Simulation summary

formula; case; method; remark; result
an O vacancy near the interface of SiO2 on Si(001) (model 3); 0.9 Å into the Si from interface 1, total charge +1, reaction: Si-H-Si → Si-Si + H on a nearby anion; r2SCAN; "one path at one site in one model; not checked against measurements"; "forward barrier 1.83 eV; reverse barrier 0.98 eV; reaction energy (final less initial state) 0.85 eV"
near-interface Si dangling bond (back bonds: 2 Si, 1 O) in HfSiO₄ on Si(001); 0.7 Å into the Si from interface 1, the upper (001) face of Si against HfSiO4, total charge 0, reaction: Si-H → H in one of that atom's back bonds; r2SCAN; "one path at one site in one model; the same calculation in HSE06 missed its lab check"; forward barrier 1.95 eV